Formula & Case & Functional & Remark & Mean O 1s − In 3d core-level binding energy difference minus that of crystalline In$_{2}$O$_{3}$ [eV] & Shift in mean XPS binding energy difference (O 1s − Ga 2p), referenced to crystalline β-phase Ga$_{2}$O$_{3}$ [eV] & Mean O 1s − Zn 2p core-level binding energy difference minus that of crystalline ZnO [eV] \\
\hline
amorphous 1:4:1 indium-gallium-zinc oxide & defect-free, quenched sample 1 & HSE06 ΔSCF on r²SCAN geometries & such values missed their lab check; a learned potential made the glass & 0.22 & -0.12 & -0.31 \\